First-principles data

Calculations on a (001) superlattice of rutile TiO2 and HfO2 (2 and 2 cation planes in turn, stress-free, space group I-4) with PBEsol (remark: not checked against measurements; functionals give different space groups) yield a lowest zone-center optical phonon (24-atom cell, no LO-TO splitting) of 51 cm-1 and a highest zone-center optical phonon (24-atom cell, no LO-TO splitting) of 801 cm-1. With r2SCAN, we obtain for a N-on-Al antisite in aluminum nitride (AlN) (net spin 1 μB at charge +3 and 0 μB at charge +2, in a metastable form at charge +2) (remark: one charge would lose its carrier to a band; from an extrapolated curve; such values missed their lab check) a relaxation energy (charge +3, from the geometry of charge +2) of 2.64 eV. Calculations on a W atom occupying a Hf lattice site complexed with a native O interstitial in hafnium zirconium oxide (HfZrO4) in Pc, no. 7 (an ordered alloy, in its lowest form at each charge) with DD-r2SCAN (remark: not checked against measurements) yield a transition level above valence band (0/-1) of 3.71 eV, a pressure coefficient of the transition level's height above the valence band (0/-1) of 0 meV/GPa and a pressure coefficient of the transition level's depth below the conduction band (0/-1) of 13 meV/GPa. With scalar-relativistic Hartree-Fock, we obtain for an isolated system of one neutral technetium atom and one neutral tellurium atom (lowest electronic state found, relative to the separate atoms) (remark: not checked against measurements) an interaction energy (1.4 Å apart) of 54.73 eV, an interaction energy (1.5 Å apart) of 36.94 eV, an interaction energy (1.6 Å apart) of 24.36 eV, an interaction energy (1.8 Å apart) of 10.01 eV, an interaction energy (2 Å apart) of 3.303 eV and an interaction energy (2.2 Å apart) of 0.351 eV. With rev-vdW-DF2//r2SCAN+rVV10, we obtain for the reaction [C7H5O2]* + Ru(EtCp)2 → EtCp* + [C7H5O2]Ru(EtCp) (Ru(EtCp)2 = bis(ethylcyclopentadienyl)ruthenium) at a full inhibitor layer of benzoic acid (bound by PhCOOH + OH* → C7H5O2* + H2O; 0.7 per nm²) on methylated amorphous SiO2 with 2.8 Si-CH3/nm² and 1.4 OH/nm² (model of SiOCH) (1.45 nm² cell) (remark: not checked against measurements; a higher saddle may lie on the way; from a constrained structure, not a true saddle; one patch of a glass that a learned potential made; the slab may have a lower form) a transition-state energy (relative to the separated reactants) of 3.25 eV and an activation barrier (from the adsorbed state) of 4.00 eV. Calculations on the gas-phase dissociation SiH2=NH⁺ → SiH2N + H⁺ (parent molecule: silanimine) with ωB97M-V//ωB97X-D3(BJ) (remark: not checked against measurements) yield a dissociation energy at 0 K of 8.98 eV. Calculations on the gas-phase dissociation Ga(MeCp)Me2 → Ga(MeCp)Me + CH3 with ωB97M-V//ωB97X-D3(BJ) (remark: not checked against measurements) yield a bond dissociation energy at 0 K of 3.12 eV. With ωB97M-V//ωB97X-D3(BJ), we obtain for dissociative electron attachment to gas-phase IrO producing Ir⁻ and O (remark: not checked against measurements; a ground state's spin is unsure) a thermochemical threshold energy at 0 K of 3.15 eV. With scalar-relativistic PBE0, we obtain for an isolated pair of neutral Kr and Au atoms (lowest electronic state found, relative to the separate atoms) (remark: not checked against measurements) an interaction energy (0.35 Å apart) of 9694.0 eV, an interaction energy (0.4 Å apart) of 6687.3 eV, an interaction energy (0.45 Å apart) of 4714.1 eV, an interaction energy (0.5 Å apart) of 3350.9 eV, an interaction energy (0.6 Å apart) of 1787.5 eV and an interaction energy (0.7 Å apart) of 1034.9 eV. Calculations on the gas-phase electron-impact dissociative ionization e + CoOCl2 → CoOCl⁺ + Cl + 2e with r2SCAN-D4//ωB97X-D3(BJ) (remark: not checked against measurements; a ground state's spin is unsure) yield a thermochemical threshold energy at 0 K of 12.98 eV. Calculations on an unsupported (0001) film with a thickness of 1.07 nm, made of Ru in P63/mmc, no. 194 (5 atomic layers, with 7.9 O atoms/nm² adsorbed in an ordered layer on the top face) with r2SCAN yield a relaxed interlayer spacing (layers 1 and 2 from the top) of 2.115 Å, a relaxed interlayer spacing (layers 2 and 3 from the top) of 2.162 Å and a relaxed interlayer spacing (layers 3 and 4 from the top) of 2.139 Å. With r2SCAN+rVV10, we obtain for the reaction GeH3CH3(g) → GeH2CH3* + H* (dissociative adsorption) at neighbouring atoms of two dimers in one row (bare Si and bare Si) on clean Si(001)-2×1 (2.36 nm² cell) a zero-point correction to the activation barrier (from the adsorbed state) of -0.11 eV, a zero-point correction to the transition-state energy (relative to the separated reactants) of -0.09 eV and a zero-point correction to the adsorption energy before reaction of 0.02 eV. With r2SCAN, we obtain for an O atom (bonded to 3 In and 1 Ga at 1.85 to 2.37 Å) in amorphous In-Ga-Zn oxide (In:Ga:Zn = 1:1:2) (defect-free, quenched sample 3) (remark: such values missed their lab check; a learned potential made the glass) a quadrupole coupling C_Q of ¹⁷O of -3.27 MHz and a field-gradient asymmetry η of 0.46. With LAK on r2SCAN geometries, we obtain for a Zn atom (bonded to 4 O; 2.41 Å from the defect) at interstitial H (charge -1; as a hydroxyl; nearest metals Zn at 2.4 Å, Zn at 2.4 Å, Zn at 2.6 Å, Zn at 2.6 Å and Zn at 3.3 Å) in amorphous Ga-Zn oxide (Ga:Zn = 1:5) (remark: such values missed their lab check; a learned potential made the glass; it may ionize in a larger cell; metals trap two of the electrons, and in HSE06 such forms are almost never as stable as charge +1; includes a lasting rearrangement of the glass) a quadrupole coupling C_Q of ⁶⁷Zn of -21.8 MHz. Calculations on an oxygen divacancy in magnesium oxide (MgO) (charge +1, spin 1/2, about D2h symmetry, nucleus: Mg with 5 O at 2.05 to 2.10 Å, 3.09 Å from the atom with the most spin, mean of 4 alike) with r2SCAN on HSE06 geometries yield a quadrupole coupling eQVzz/h of ²⁵Mg of 4.36 MHz and a net spin on the atom (in its Voronoi cell) of 0.076 electrons. With transition-state theory on RPBE//r2SCAN+rVV10, we obtain for the reaction CH3Cl(g) → CH3* + Cl* (dissociative adsorption) at two neighbouring top atoms (bare Si and bare Si) on 4H-polytype SiC(0001) otherwise covered by H (0.98 nm² cell) (remark: r2SCAN+rVV10 missed its lab check on barriers; a spin crossing wasn't calculated; its electronic state is in doubt) a log10 of the rate of crossing the barrier in s⁻¹ (from the gas at 1 Torr, per free site, 1100 °C) of 2.2, a log10 of the rate of crossing the barrier in s⁻¹ (from the gas at 1 Torr, per free site, 1350 °C) of 2.6 and a log10 of the rate of crossing the barrier in s⁻¹ (from the gas at 1 Torr, per free site, 1600 °C) of 2.9.